Calculated properties

According to r2SCAN meta-GGA, Ni4ThDy (space group No. 47) has a DOS(EF) of 0.849 per eV per atom.
According to r2SCAN meta-GGA, the (11-20) surface of LiCa3RuO6 (space group R-3c) has an E_surf of 1.13 J m-2.
At the the RPA on the bulk modulus (on r2SCAN's orbitals) level, Zr3InN2 (space group No. 194) shows a bulk modulus in the random-phase approximation of 177 GPa.
According to PBEsol+DMFT at 600 K, CrCsF4 (space group No. 189) has a magnetic-ion share of the DMFT DOS at the gap edge where that share is smaller (0 if gapless or if a wide band sets the gap) of 90 %.
At the derived from the RPA on the volume (on r2SCAN's orbitals) level, GaSbO4·H2O (space group No. 2) shows a theoretical density from the RPA equilibrium volume of 4.749 g/cm^3.
At the r2SCAN meta-GGA level, the Al9Fe2 (11-1) surface (space group No. 14) shows an E_surf of 1.36 J m-2.
According to a photovoltaic cell's simulation (drift-diffusion, with HSE06's gap and AMSET on r2SCAN's bands), AlScTe3 (space group No. 36) has a PCE under a 520 nm laser of 24.5 %, a PV cell fill factor under monochromatic laser light at 520 nm of 79 %, a short-circuit responsivity under a 520 nm laser of 412 mA/W and a Voc (520 nm laser) of 0.75 V.
At the r2SCAN meta-GGA level, TbRh3B2 (space group P6/mmm) (no spin) shows a shear modulus of elasticity of 114 GPa and an elastic modulus of 292 GPa.